First-principles data

Formula & Case & Functional & Effective coordination of H atoms & Average bond length of H [Å] \\
\hline
La,H-codoped polar orthorhombic ZrO$_{2}$ (Pca2₁) with La on 3.12% of cation sites and H on 1.56% of anion sites & zero pressure, one Zr$_{31}$LaO$_{63}$H SQS & r2SCAN+rVV10 & 2.8 & 2.106 \\
monoclinic ZrO$_{2}$ of space group P21/c doped with Al at a 3.12% cation-site fraction and H at a 1.56% anion-site fraction & zero pressure, one Zr$_{31}$AlO$_{63}$H SQS & r2SCAN+rVV10 & 2.4 & 2.145 \\
Sc,H-codoped polar orthorhombic ZrO$_{2}$ (Pca2₁) with Sc on 6.25% of cation sites and H on 3.12% of anion sites & zero pressure, one Zr$_{30}$Sc$_{2}$O$_{62}$H$_{2}$ SQS & r2SCAN+rVV10 & 3.0 & 2.195 \\